First-principles data

| Compound | Space group | System | Method | Remark | Result |
|---|---|---|---|---|---|
| α-Al2O3 | R-3c | Be on Al's site, charge -1, Be relaxed off the site, no free-carrier scattering, 1e20 defects/cm³, averaged over directions | HSE06 (partly with r2SCAN force constants) + T-matrix and Boltzmann transport | the same calculation in r2SCAN missed its lab check on dopants that give free carriers | LTC at 300 K with the defect modelled solely by its mass difference ΔM 36.4 W/mK |
| MgO | Fm-3m, No. 225 | Al_i center, 1×10²⁰ cm⁻³ of defects in the +3 charge state, neglecting phonon-carrier scattering | HSE06 (partly with r2SCAN force constants) + T-matrix and Boltzmann transport | the same calculation in r2SCAN missed its lab check on dopants that give free carriers; the defect's scattering is probably a little low | lattice thermal conductivity κL at 300 K for a boundary mean free path of 20 nm 13.4 W/mK; lattice thermal conductivity κL at 300 K for a boundary mean free path of 100 nm 18.9 W/mK; lattice thermal conductivity κL at 300 K for a boundary mean free path of 1000 nm 24.3 W/mK |
| hexagonal InN | - | Sn_In center, charge state +1, free-carrier scattering neglected, directionally averaged | r2SCAN + T-matrix and Boltzmann transport | this method missed its lab check on dopants that give free carriers; the defect's scattering is probably a little low | kL (300 K, defect conc. 1e17 cm⁻³) 118 W/mK; lattice component of the thermal conductivity at 300 K with 1 × 10¹⁸ defects per cm³ 117 W/mK; lattice thermal conductivity κl (300 K, 1e19 defects/cm³) 115 W/mK; κ_latt(300 K) at a defect concentration of 1×10²⁰ cm⁻³ 97.4 W/mK; phonon heat conductivity for 1 × 10²¹ defects per cubic centimeter at 300 K 54.6 W/mK |
| zinc-blende GaAs | - | Cd_Ga center, 1×10²⁰ cm⁻³ of defects in the -1 charge state, neglecting phonon-carrier scattering | PBEsol (partly with r2SCAN force constants) + T-matrix and Boltzmann transport | the same calculation in r2SCAN missed its lab check on dopants that give free carriers | LTC at 300 K with the defect modelled solely by its mass difference ΔM 31.3 W/mK |
| zinc-blende GaP | - | H_i center, defect charge -1, carrier-phonon scattering not included | r2SCAN + T-matrix and Boltzmann transport | this method missed its lab check on dopants that give free carriers; the defect's scattering is probably a little low; may not be converged in the phonon mesh | kL (300 K, defect conc. 1e17 cm⁻³) 102 W/mK; lattice component of the thermal conductivity at 300 K with 1 × 10¹⁸ defects per cm³ 93.5 W/mK; lattice thermal conductivity κl (300 K, 1e19 defects/cm³) 68.7 W/mK; κ_latt(300 K) at a defect concentration of 1×10²⁰ cm⁻³ 38.2 W/mK; phonon heat conductivity for 1 × 10²¹ defects per cubic centimeter at 300 K 18.1 W/mK |
| 4H-SiC | P63mc | Ca on Si's site, 4H polytype, quasi-cubic (k) Si site, charge -2, no free-carrier scattering, 1e20 defects/cm³, averaged over directions | r2SCAN + T-matrix and Boltzmann transport | this method missed its lab check on dopants that give free carriers; the defect's scattering is probably a little low | lattice thermal conductivity κL at 300 K including only the force-constant perturbation of the defect 196 W/mK |
| rutile SnO2 | P42/mnm | Li on Sn's site, charge -3, no free-carrier scattering, 1e20 defects/cm³, averaged over directions | r2SCAN + T-matrix and Boltzmann transport | this method missed its lab check on dopants that give free carriers; the defect's scattering is probably a little low | lattice thermal conductivity κL at 300 K including only the force-constant perturbation of the defect 26.7 W/mK |
| zinc-blende BN | - | vacancy on N's site, 1×10²⁰ cm⁻³ of defects in the +1 charge state, neglecting phonon-carrier scattering | r2SCAN + T-matrix and Boltzmann transport | this method missed its lab check on dopants that give free carriers; the defect's scattering is probably a little low; a lower structure may have been missed; this charge state may not be the stable one | lattice thermal conductivity κL at 300 K for a boundary mean free path of 20 nm 53.9 W/mK; lattice thermal conductivity κL at 300 K for a boundary mean free path of 100 nm 125 W/mK; lattice thermal conductivity κL at 300 K for a boundary mean free path of 1000 nm 234 W/mK |